First-principles data

[PBEsol] CuNiP in No. 129: bulk resistivity × MFP, basal plane = 7.123 10⁻¹⁶ Ω m², ρλ figure of merit for c-axis transport = 8.950 10⁻¹⁶ Ω m², ν_H = 0.428
[HSE06] CuHgAl4 in No. 123: average volume per atom = 18.0 Å3/atom